Computed values

Q: What does r2SCAN give for a sheet of NbPtS2Te2?
A: The density of states within about 0.4 eV of the Fermi level is 0.471 states/eV per atom.

Q: What does r2SCAN give for a gold substitutional on germanium (AuGe) in Fe13Ge3 in Pm-3m (1 of 6 replaced)?
A: The density of states within about 0.4 eV of the Fermi level is 0.628 states/eV per atom, the spin polarisation near the Fermi level is -45.29 %, the net spin moment of the cell is 68.57 μB and the largest spin moment on one atom is 2.863 μB.